Calculated properties

GaPt₉La₂ (Cmmm) by r²SCAN => volume 18.6 Å³/atom